Calculated properties

At the r²SCAN+rVV10 level, amorphous Se40Sb29Ge21In10 (remark: a learned potential made the glass) shows a harmonic vibrational heat capacity per unit mass at 500 K of 0.263 J g⁻¹ K⁻¹ and a harmonic vibrational heat capacity per unit mass at 600 K of 0.264 J g⁻¹ K⁻¹.
At the r2SCAN level, amorphous Fe76P15B9 (remark: a learned potential made the glass) shows a harmonic vibrational heat capacity per unit mass at 500 K of 0.494 J g⁻¹ K⁻¹ and a harmonic vibrational heat capacity per unit mass at 600 K of 0.502 J g⁻¹ K⁻¹.